L12 NbRu3 in Pm-3m, +1% uniaxial strain along [001]; DFT-PBEsol; softest optical mode frequency at q = 0 (negative if unstable): 141.3 cm⁻¹
hexagonal Sc$_{2}$O$_{2}$S (scandium oxysulphide) in P6$_{3}$/mmc; DFT-r2SCAN; softest optical mode frequency at q = 0 (negative if unstable): 100.3 cm⁻¹; average κ$_{L}$ at 300 K: 15.19 W/mK; lattice thermal conductivity κ$_{⊥}$ (normal to c) at 300 K: 16.97 W/mK; c-axis component of the lattice thermal conductivity tensor at 300 K: 11.63 W/mK; average lattice thermal conductivity of the isotopically pure crystal at 300 K: 15.37 W/mK